{"formula": "Sn₂Ni₂ScLa", "sg": "P3̄m1, No. 164", "case": "3 GPa", "xc": "PET-OMAD-S (machine-learned potential)", "remark": "without LO-TO splitting", "highest zone-center phonon frequency [cm⁻¹]": 231}
{"formula": "ZnHfO3", "sg": "R3c", "case": "on the lattice of ZnGeO3", "xc": "DFT (PBEsol)", "remark": "without LO-TO splitting", "highest zone-center phonon frequency [cm⁻¹]": 862}